w-AlN, Al-site Tc, charge +2, spin 1, about C3v symmetry, nucleus: Al with 4 N at 1.87 to 1.96 Å, 3.19 Å from the atom with the most spin, mean of 3 alike | r2SCAN on HSE06 geometries | ²⁷Al CQ 6.70 MHz | ∫(ρ↑ − ρ↓) dV over the atom's Voronoi cell 0.011 electrons
corundum (Al2O3), Rh interstitial defect, charge +1, spin 1, about S6 symmetry, nucleus: Al with 6 O at 1.82 to 2.09 Å and 1 Rh at 2.24 Å, 2.24 Å from the atom with the most spin, mean of 2 alike | DD-PBE0 on HSE06 geometries | ²⁷Al CQ -5.38 MHz | ∫(ρ↑ − ρ↓) dV over the atom's Voronoi cell -0.013 electrons